{"formula": "clean Ru(0001)", "case": "Cl atom (in ClTi; bonded to Ti) of the adsorbed product of the step TiCl2* → TiCl* + Cl* (earlier: TiCl4 dissociates at its bond to Cl, then the fragment gives Cl to the face), at a coverage of 0.99/nm²", "xc": "r2SCAN+rVV10", "remark": "the product may have lower forms", "bonded Cl–Ti distance [angstrom]": 2.24, "height above the topmost non-hydrogen atom of the adsorbate-free surface [angstrom]": 4.0}